Calculations on gas-phase ligand exchange between In(CH₃)₃ and BBr₃ to form In(CH₃)₂Br and BBr₂CH₃ with r2SCAN-D4//ωB97X-D3(BJ) (remark: not checked against measurements) yield an activation enthalpy at 298 K relative to the separated reactants on the singlet surface of 11.0 kJ/mol.